Q: What does DFT (r2SCAN) give for a Ga atom (bonded to 4 O; 3.50 Å from the defect) at an O vacancy holding one H (charge -1; as H on metal; the missing O was bonded to 1 In, 2 Ga and 1 Zn; nearest metals Ga at 1.8 Å, Ga at 2.1 Å, In at 2.3 Å, Zn at 2.4 Å and In at 3.7 Å) in a-InGaZnO$_{4}$ (remark: such values missed their lab check; a learned potential made the glass; metals trap two of the electrons, and in HSE06 such forms are almost never as stable as charge +1; the sign means little, as η is near 1)?
A: The ⁷¹Ga QCC (C_Q) is 13.0 MHz and the quadrupolar asymmetry is 0.97.